## Fe4CoPdNi2 (I4mm)
r²SCAN results
transverse speed of sound in a polycrystal: 2.626 km/s
elastic Debye temperature: 384.7 K

## Hg3AsS4Br (#186), Bi-on-Hg substitution, substituted fraction x = 1/12
MACE-MPA-0 (machine-learned potential) results
substitution energy: 0.19 eV

## Fe3CoNi, (11-20) film, about 7 Å thick, with Al for the outermost Fe
r²SCAN results
work function: 4.23 eV

## Ti8CO4 (#115), H-on-O substitution (site 2 of 3), substituted fraction x = 1/8
GFN1-xTB (tight binding) results
density of states within about 0.4 eV of the Fermi level: 2.274 states/eV per atom

## (100)-oriented AgBaSeF surface (#129), 8.6 Å thick layer
optPBE-vdW results
calculated smallest direct gap: 1.060 eV

## AuCu5Zn2 (Pbam)
mBEEF results
density of states within about 0.4 eV of the Fermi level: 0.277 states/eV per atom

## (11-20)-oriented ordered Ba0.5Ca0.5As surface (#187), 11.8 Å thick layer
HSE06 results
ionization energy: 2.99 eV

## (100)-oriented IrNb2HfO8 surface (#65), 10.2 Å thick layer
PBEsol results
surface energy: 1.62 J/m²

## (010)-oriented BiInS2 surface (#12), 3.7 Å thick layer
HSE06 results
electron affinity: 4.55 eV

## (100)-oriented ZnLiNaO2 surface (#12), 21.1 Å thick layer
r²SCAN results
ionization energy: 4.16 eV

## (100)-oriented ordered In0.8Ga0.2As surface (#82), 19.0 Å thick layer
HISS results
ionization energy: 5.11 eV

## Ta2Mo (P4/nmm)
PBEsol results
density of states within about 0.4 eV of the Fermi level: 0.915 states/eV per atom

## (010)-oriented Ga6NiCo5 surface (#65), 18.1 Å thick layer
SOGGA results
magnetic moment: 0.04 μB per atom

## BeH2 (I-42d), (110) surface, 13.9 Å film
PBEsol results
ionization energy: 7.39 eV

## Zr3Ti5PN7 (C222), middle pair
PBEsol results
density of states within about 0.4 eV of the Fermi level: 0.450 states/eV per atom

## Ni3PdCo2Fe6 (#10), neutral Ni-on-Fe antisite defect (next to 2 Co, 4 Fe, 5 Ni and 1 Pd), 24 atoms per supercell
PBEsol results
density of states within about 0.4 eV of the Fermi level: 0.989 states/eV per atom
spin polarisation near the Fermi level: -37.15 %
net spin moment of the cell: 39.97 μB
largest spin moment on one atom: 2.709 μB

## MnMgCs2F6 (#123)
PBEsol results
remark: doubtful
electron effective mass: 4.18 electron masses

## Au3Nb (#123), Zn-on-Au substitution (next to 8 Au and 4 Nb), substituted fraction x = 1/24
r²SCAN results
substitution energy: -0.06 eV

## PtNb6Ge (#200), neutral Nb-on-Pt antisite defect, 32 atoms per supercell
SOGGA11 results
density of states within about 0.4 eV of the Fermi level: 1.054 states/eV per atom

## NbRb2Br2I4 (#12)
PET-OMAD-S (machine-learned potential) results
volume: 36.7 Å³ per atom

## Zr6C5 (#12)
PBEsol results
bulk modulus: 197 GPa

## Bi2SnBa, (001) surface slab, about 9 Å thick, orientation given in the ordered crystal's axes, with antimony in place of the outermost bismuth
rMS-RPBEl results
calculated band gap: 0.00 eV

## GeO2, (001) surface slab, around 10 angstroms thick, outermost oxygen swapped out for tellurium
HSEsol results
ionization energy: 6.12 eV

## (010)-oriented ordered Mg0.2Cd0.2Zn0.6Te surface (#8), 6.6 Å thick layer
HSE06 results
electron affinity: 3.29 eV